{"formula": "ZrOTe", "sg": "P4/nmm", "xc": "r2SCAN+rVV10", "depth of the monolayer conduction band minimum below the vacuum level [eV]": 4.51, "layer thickness z_max − z_min from atomic coordinates [Å]": 5.73, "strain ε of the layer when freed from the bulk [%]": 0.0, "interlayer spacing in the crystal [Å]": 8.99, "shortest interlayer contact [Å]": 4.16}
{"formula": "BiSiTe3", "sg": "R-3", "xc": "r2SCAN+rVV10", "depth of the monolayer conduction band minimum below the vacuum level [eV]": 3.79, "layer thickness z_max − z_min from atomic coordinates [Å]": 3.99, "strain ε of the layer when freed from the bulk [%]": -0.3, "interlayer spacing in the crystal [Å]": 7.28, "shortest interlayer contact [Å]": 4.09}
{"formula": "MnI2 (manganese diiodide)", "sg": "P-3m1", "xc": "r2SCAN+U+rVV10", "depth of the monolayer conduction band minimum below the vacuum level [eV]": 3.32, "M_tot (monolayer) [μB per formula unit]": 5, "layer thickness z_max − z_min from atomic coordinates [Å]": 3.34, "strain ε of the layer when freed from the bulk [%]": 0.0, "interlayer spacing in the crystal [Å]": 6.84, "shortest interlayer contact [Å]": 4.25}
{"formula": "Bi2IrS4Br", "sg": "C2/m", "xc": "r2SCAN+rVV10", "depth of the monolayer conduction band minimum below the vacuum level [eV]": 4.16, "layer thickness z_max − z_min from atomic coordinates [Å]": 2.87, "interlayer spacing in the crystal [Å]": 4.50, "shortest interlayer contact [Å]": 3.12}
{"formula": "CdIn2I2Br2", "sg": "C2/m", "xc": "r2SCAN+rVV10", "depth of the monolayer conduction band minimum below the vacuum level [eV]": 3.31, "layer thickness z_max − z_min from atomic coordinates [Å]": 4.11, "interlayer spacing in the crystal [Å]": 7.03, "shortest interlayer contact [Å]": 3.57}
{"formula": "UGeSe4", "sg": "P2/m", "xc": "r2SCAN+rVV10", "depth of the monolayer conduction band minimum below the vacuum level [eV]": 5.56, "layer thickness z_max − z_min from atomic coordinates [Å]": 2.95, "strain ε of the layer when freed from the bulk [%]": 0.0, "interlayer spacing in the crystal [Å]": 5.97, "shortest interlayer contact [Å]": 3.74}
{"formula": "Sr(SH)Cl", "sg": "C2/m", "xc": "r2SCAN+rVV10", "depth of the monolayer conduction band minimum below the vacuum level [eV]": 1.35, "layer thickness z_max − z_min from atomic coordinates [Å]": 5.40, "interlayer spacing in the crystal [Å]": 5.76, "shortest interlayer contact [Å]": 2.30}
{"formula": "InTe (indium(II) telluride)", "sg": "R-3m", "xc": "r2SCAN+rVV10", "depth of the monolayer conduction band minimum below the vacuum level [eV]": 3.75, "layer thickness z_max − z_min from atomic coordinates [Å]": 5.54, "strain ε of the layer when freed from the bulk [%]": -0.2, "interlayer spacing in the crystal [Å]": 8.90, "shortest interlayer contact [Å]": 4.19}
{"formula": "BiSbBr6", "sg": "C2", "xc": "r2SCAN+rVV10", "depth of the monolayer conduction band minimum below the vacuum level [eV]": 4.10, "layer thickness z_max − z_min from atomic coordinates [Å]": 3.30, "strain ε of the layer when freed from the bulk [%]": 0.2, "interlayer spacing in the crystal [Å]": 6.40, "shortest interlayer contact [Å]": 3.87}
{"formula": "PtSe2Cl2", "sg": "C2/m", "xc": "r2SCAN+rVV10", "depth of the monolayer conduction band minimum below the vacuum level [eV]": 5.60, "layer thickness z_max − z_min from atomic coordinates [Å]": 4.36, "interlayer spacing in the crystal [Å]": 6.56, "shortest interlayer contact [Å]": 3.50}
{"formula": "Li3(TeO3)(OH)", "sg": "P2_1/m", "xc": "r2SCAN+rVV10", "depth of the monolayer conduction band minimum below the vacuum level [eV]": 0.97, "layer thickness z_max − z_min from atomic coordinates [Å]": 5.39, "interlayer spacing in the crystal [Å]": 6.00, "shortest interlayer contact [Å]": 2.31}
{"formula": "SrThBr6", "sg": "Pmma", "xc": "r2SCAN+rVV10", "depth of the monolayer conduction band minimum below the vacuum level [eV]": 4.08, "layer thickness z_max − z_min from atomic coordinates [Å]": 9.62, "interlayer spacing in the crystal [Å]": 11.78, "shortest interlayer contact [Å]": 3.69}
{"formula": "C4H5EuN2O7S", "sg": "P2_1/c", "xc": "r2SCAN+rVV10", "depth of the monolayer conduction band minimum below the vacuum level [eV]": 3.97, "M_tot (monolayer) [μB per formula unit]": 6, "layer thickness z_max − z_min from atomic coordinates [Å]": 12.56, "interlayer spacing in the crystal [Å]": 10.60, "shortest interlayer contact [Å]": 2.19}
{"formula": "AgMoCl4", "sg": "C2/c", "xc": "r2SCAN+U+rVV10", "depth of the monolayer conduction band minimum below the vacuum level [eV]": 3.69, "layer thickness z_max − z_min from atomic coordinates [Å]": 2.89, "interlayer spacing in the crystal [Å]": 5.79, "shortest interlayer contact [Å]": 3.45}
{"formula": "NiCo2O6", "sg": "Cmce", "xc": "r2SCAN+U+rVV10", "depth of the monolayer conduction band minimum below the vacuum level [eV]": 7.21, "layer thickness z_max − z_min from atomic coordinates [Å]": 1.87, "interlayer spacing in the crystal [Å]": 4.41, "shortest interlayer contact [Å]": 2.90}
{"formula": "ZnSbO2Cl", "sg": "P21/m", "xc": "r2SCAN+rVV10", "depth of the monolayer conduction band minimum below the vacuum level [eV]": 3.68, "layer thickness z_max − z_min from atomic coordinates [Å]": 5.65, "interlayer spacing in the crystal [Å]": 5.69, "shortest interlayer contact [Å]": 3.14}
{"formula": "SrMgSbI", "sg": "R-3m", "xc": "r2SCAN+rVV10", "depth of the monolayer conduction band minimum below the vacuum level [eV]": 3.66, "layer thickness z_max − z_min from atomic coordinates [Å]": 11.49, "strain ε of the layer when freed from the bulk [%]": 0.0, "interlayer spacing in the crystal [Å]": 14.82, "shortest interlayer contact [Å]": 4.32}
{"formula": "CsSnH", "sg": "P2_1/m", "xc": "r2SCAN+rVV10", "depth of the monolayer conduction band minimum below the vacuum level [eV]": 1.38, "layer thickness z_max − z_min from atomic coordinates [Å]": 4.46, "interlayer spacing in the crystal [Å]": 7.30, "shortest interlayer contact [Å]": 4.22}
{"formula": "CdTeAt", "sg": "C2/m", "xc": "r2SCAN+rVV10", "depth of the monolayer conduction band minimum below the vacuum level [eV]": 3.60, "layer thickness z_max − z_min from atomic coordinates [Å]": 4.28, "interlayer spacing in the crystal [Å]": 6.50, "shortest interlayer contact [Å]": 3.65}
{"formula": "HfSn2F8", "sg": "C2/m", "xc": "r2SCAN+rVV10", "depth of the monolayer conduction band minimum below the vacuum level [eV]": 1.45, "layer thickness z_max − z_min from atomic coordinates [Å]": 3.18, "interlayer spacing in the crystal [Å]": 5.24, "shortest interlayer contact [Å]": 3.11}
{"formula": "ThH2I2", "sg": "R-3m", "xc": "r2SCAN+rVV10", "depth of the monolayer conduction band minimum below the vacuum level [eV]": 3.67, "layer thickness z_max − z_min from atomic coordinates [Å]": 4.82, "strain ε of the layer when freed from the bulk [%]": 0.0, "interlayer spacing in the crystal [Å]": 8.90, "shortest interlayer contact [Å]": 4.09}
{"formula": "WS2 (tungsten(IV) sulfide)", "sg": "P-6m2", "xc": "r2SCAN+rVV10", "depth of the monolayer conduction band minimum below the vacuum level [eV]": 3.97, "layer thickness z_max − z_min from atomic coordinates [Å]": 3.13, "strain ε of the layer when freed from the bulk [%]": 0.0, "interlayer spacing in the crystal [Å]": 6.83, "shortest interlayer contact [Å]": 3.71}
{"formula": "Sb2Te2S", "sg": "R-3m", "xc": "r2SCAN+rVV10", "depth of the monolayer conduction band minimum below the vacuum level [eV]": 4.18, "layer thickness z_max − z_min from atomic coordinates [Å]": 6.83, "strain ε of the layer when freed from the bulk [%]": -0.2, "interlayer spacing in the crystal [Å]": 10.02, "shortest interlayer contact [Å]": 4.00}
{"formula": "TeSO5", "sg": "P-1", "xc": "r2SCAN+rVV10", "depth of the monolayer conduction band minimum below the vacuum level [eV]": 4.35, "layer thickness z_max − z_min from atomic coordinates [Å]": 7.01, "interlayer spacing in the crystal [Å]": 7.50, "shortest interlayer contact [Å]": 2.55}
{"formula": "HfSnO3", "sg": "R-3", "xc": "r2SCAN+rVV10", "depth of the monolayer conduction band minimum below the vacuum level [eV]": 1.97, "layer thickness z_max − z_min from atomic coordinates [Å]": 4.40, "strain ε of the layer when freed from the bulk [%]": 0.0, "interlayer spacing in the crystal [Å]": 6.79, "shortest interlayer contact [Å]": 3.92}
{"formula": "CrSb2S4Br", "sg": "C2/m", "xc": "r2SCAN+rVV10", "depth of the monolayer conduction band minimum below the vacuum level [eV]": 4.26, "layer thickness z_max − z_min from atomic coordinates [Å]": 2.99, "interlayer spacing in the crystal [Å]": 4.39, "shortest interlayer contact [Å]": 3.14}
{"formula": "PbO (plumbous oxide)", "sg": "Cmce", "xc": "r2SCAN+rVV10", "depth of the monolayer conduction band minimum below the vacuum level [eV]": 2.16, "layer thickness z_max − z_min from atomic coordinates [Å]": 2.77, "interlayer spacing in the crystal [Å]": 6.03, "shortest interlayer contact [Å]": 3.85}
{"formula": "Cr2XeF10", "sg": "P-1", "xc": "r2SCAN+U+rVV10", "depth of the monolayer conduction band minimum below the vacuum level [eV]": 7.05, "M_tot (monolayer) [μB per formula unit]": 2, "layer thickness z_max − z_min from atomic coordinates [Å]": 7.32, "interlayer spacing in the crystal [Å]": 8.26, "shortest interlayer contact [Å]": 2.74}
{"formula": "TlMnGe2Cl8", "sg": "P-1", "xc": "r2SCAN+U+rVV10", "depth of the monolayer conduction band minimum below the vacuum level [eV]": 5.81, "layer thickness z_max − z_min from atomic coordinates [Å]": 4.76, "interlayer spacing in the crystal [Å]": 6.85, "shortest interlayer contact [Å]": 3.06}
{"formula": "As2Te2S", "sg": "R-3m", "xc": "r2SCAN+rVV10", "depth of the monolayer conduction band minimum below the vacuum level [eV]": 3.94, "layer thickness z_max − z_min from atomic coordinates [Å]": 6.39, "strain ε of the layer when freed from the bulk [%]": -0.2, "interlayer spacing in the crystal [Å]": 9.71, "shortest interlayer contact [Å]": 4.03}
{"formula": "Bi2Sn5S8", "sg": "P-3m1", "xc": "r2SCAN+rVV10", "depth of the monolayer conduction band minimum below the vacuum level [eV]": 5.18, "layer thickness z_max − z_min from atomic coordinates [Å]": 23.35, "strain ε of the layer when freed from the bulk [%]": 0.0, "interlayer spacing in the crystal [Å]": 26.07, "shortest interlayer contact [Å]": 3.60}
{"formula": "PtI2 (platinous iodide)", "sg": "P2_1/c", "xc": "r2SCAN+rVV10", "depth of the monolayer conduction band minimum below the vacuum level [eV]": 4.05, "layer thickness z_max − z_min from atomic coordinates [Å]": 6.00, "interlayer spacing in the crystal [Å]": 6.49, "shortest interlayer contact [Å]": 3.51}